Computed values

gas-phase abstraction MoHCp(CO)3 + O → MoCp(CO)3 + OH / ωB97X-D3(BJ) / Mo-H distance (reacting bond in the first reactant): 1.70 Å / Mo-H Mayer bond order (reacting bond in the first reactant): 0.72 / Hirshfeld charge on the Mo in the first reactant: 0.30 e